DFT results

Task: estimate the HSE06 hybrid DFT result for BaNiS3 (P63/mmc) (remark: doubtful: it includes the strain energy of another functional's geometry).
Answer: formation energy per atom -1.0 eV atom⁻¹

Q: What does BLYP give for LiTlTiF6 (P312) (remark: doubtful: it includes the strain energy of another functional's geometry)?
A: The formation energy per atom is -3.1 eV atom⁻¹.

Task: estimate the r2SCAN+SOC result for Sr2AuIn (Amm2).
Answer: formation energy per atom -0.6 eV atom⁻¹

Q: What does optB88-vdW give for Ta3NbW2Pt2 (Pmm2) (remark: doubtful: it includes the strain energy of another functional's geometry)?
A: The formation energy per atom is -0.3 eV atom⁻¹.

Q: What does DFT (PBEsol) give for Ca2RuBiO6 (Fm-3m)?
A: The formation energy per atom is -1.7 eV atom⁻¹.

Task: estimate the RPA@r2SCAN result for Y2GeCl2 (R-3m).
Answer: formation energy per atom -1.9 eV atom⁻¹

Task: estimate the DFT-LDA result for Sr2PtCoSi2 (P-4m2).
Answer: formation energy per atom -0.7 eV atom⁻¹

Q: What does BEEF-vdW give for La4CoRh5Sn4 (Pm) (remark: doubtful: it includes the strain energy of another functional's geometry)?
A: The formation energy per atom is -0.6 eV atom⁻¹.

Task: estimate the PET-OMat-S (machine-learned potential) result for HfZr3Pb2As2 (P-6m2).
Answer: formation energy per atom -0.6 eV atom⁻¹

Q: What does PET-OMat-S (machine-learned potential) give for ZnHgGe2P3As (P1)?
A: The formation energy per atom is -0.1 eV atom⁻¹.

Task: estimate the r2SCAN meta-GGA result for PtNi4Zn (Cmmm) (spins ferromagnetic) (remark: doubtful: it includes the strain energy of another functional's geometry).
Answer: formation energy per atom -0.1 eV atom⁻¹

Task: estimate the r2SCAN meta-GGA result for Ag12Sn2BiP (I4/mmm).
Answer: formation energy per atom 0.1 eV atom⁻¹

Q: What does rev-vdW-DF2 give for Ti2Sn3S2Se8 (P3m1)?
A: The formation energy per atom is -0.7 eV atom⁻¹.

Q: What does SevenNet-0 (machine-learned potential) give for Y3CoAlS7 (P63)?
A: The formation energy per atom is -1.6 eV atom⁻¹.

Q: What does DFT (PBEsol) give for Fe3Tl2B2 (Cmmm)?
A: The formation energy per atom is 0.2 eV atom⁻¹.

Q: What does SevenNet-0 (machine-learned potential) give for ZrSiS4 (I41/amd)?
A: The formation energy per atom is -0.9 eV atom⁻¹.

Q: What does HSE06 hybrid DFT give for ScInO3 (P2/m) (remark: doubtful: it includes the strain energy of another functional's geometry)?
A: The formation energy per atom is -2.4 eV atom⁻¹.

Q: What does r2SCAN meta-GGA give for Ag4Ni5 (I4/mmm)?
A: The formation energy per atom is 0.1 eV atom⁻¹.

Task: estimate the r2SCAN meta-GGA result for Zr3TiO8 (Pmm2).
Answer: formation energy per atom -3.6 eV atom⁻¹

Task: estimate the DFT-LDA result for PbGe4Se5 (Immm) (remark: doubtful: it includes the strain energy of another functional's geometry).
Answer: formation energy per atom -0.3 eV atom⁻¹

Q: What does vdW-DF3-opt2 give for BaCu2Al (R-3m)?
A: The formation energy per atom is -0.2 eV atom⁻¹.

Task: estimate the rVV10 result for WMo2S2Se2Te2 (P3m1) (P3m1 order with 4% unlike pairs).
Answer: formation energy per atom -0.5 eV atom⁻¹

Task: estimate the HSE06 hybrid DFT result for Sc3YSe3S3 (R3).
Answer: formation energy per atom -2.1 eV atom⁻¹

Task: estimate the PET-OMAD-S (machine-learned potential) result for an isolated sheet of Mo2S2SeTe.
Answer: formation energy per atom -0.7 eV atom⁻¹

Q: What does HSE06 hybrid DFT give for ScPtCuTl (F-43m)?
A: The formation energy per atom is -0.6 eV atom⁻¹.

Q: What does r2SCAN+D3(BJ) give for ScHI2 (R3m)?
A: The formation energy per atom is -1.3 eV atom⁻¹.

Q: What does DFT (PBEsol) give for Sn3Cd2SeTe4 (R3m)?
A: The formation energy per atom is -0.3 eV atom⁻¹.

Q: What does r2SCAN+rVV10 give for MgCoSn2O6 (R3) (remark: doubtful: it includes the strain energy of another functional's geometry)?
A: The formation energy per atom is -2.0 eV atom⁻¹.

Q: What does LAK give for HfPdCuIn (F-43m)?
A: The formation energy per atom is -0.4 eV atom⁻¹.

Q: What does PET-OMat-S (machine-learned potential) give for RhCu7 (P2/m)?
A: The formation energy per atom is 0.0 eV atom⁻¹.

Q: What does r2SCAN meta-GGA give for Y2Pt4CdGa (P-3m1)?
A: The formation energy per atom is -1.0 eV atom⁻¹.

Task: estimate the HSE06 hybrid DFT result for WPt7 (Fm-3m) (remark: doubtful: it includes the strain energy of another functional's geometry).
Answer: formation energy per atom -0.1 eV atom⁻¹